DFT results

| Formula | Space group | Functional | Result |
|---|---|---|---|
| Ti2CrPd | No. 225 | DFT-r2SCAN | volume 14.5 Å³/atom |
| CdCN2 | R-3m | derived from r2SCAN and from AFQMC on cohesion (with the RPA's size correction) | cohesive energy per volume by AFQMC 0.342 eV/Å³ |
| ilmenite-type manganese metagermanate | No. 148 | r2SCAN+U | shear modulus 70 GPa; Young's modulus 186 GPa |
| MnNi6As | P4/mmm | DFT-r2SCAN | volume 11.2 Å³/atom |